First-principles data

| crystal | system | theory | remark | d_min(S_ads-Ti_surf) [angstrom] |
|---|---|---|---|---|
| HexSH adsorbed on TiN(111), with a full layer of O in the places of the next N | coverage 0.68 × 10¹⁴ cm⁻², molecular state | vdW-DF2 | the slab relaxes otherwise than in r2SCAN+rVV10; an idealized termination | 2.56 |